Computed values

DFT-PBE gives Pt3Ni (space group Pm-3m) (in the Fe3Ni lattice) a degree of spin polarisation around EF of -27.53 % and a largest atomic spin magnetic moment of 0.371 μB.